We ran HSE06 hybrid DFT on Sc₂GeO₅ [C2/c] and found that its calculated E_gap is 6.21 eV.
We ran HSE06 hybrid DFT on K₃AuSn₄ [Pmmn] and found that its calculated E_gap is 0.83 eV.
When M-fergusonite LuNbO₄ is calculated with an optimally tuned hybrid with spin-orbit coupling, the calculated E_gap is 5.88 eV.
We ran G0W0 with spin-orbit coupling on AgTaWO₆ [R3] and found that its calculated E_gap is 3.13 eV.
We ran HSE06 hybrid DFT on SrCa₂₆F₅₄ [Fm3̄m] and found that its calculated E_gap is 9.43 eV.
We ran DD-RSH-CAM with spin-orbit coupling on Ga₂TeS₂ [I4₁md] and found that its calculated E_gap is 3.36 eV.
We ran HSE06+D3 on PdSe₂O₅ [C2/c] and found that its calculated E_gap is 3.00 eV.
When CaB2C2 [I4/mcm] is calculated with r2SCAN+rVV10, the calculated E_gap is 0.64 eV.